Calculated properties

1. M'-TaYO$_4$: GW (G0W0@r2SCAN) median optical transition energy 10.90 eV
2. SrRh2Zn (R-3m), (10-10) surface, 7.6 Å film: r2SCAN+D3(BJ)-ATM calculated electronic band gap 0.0 eV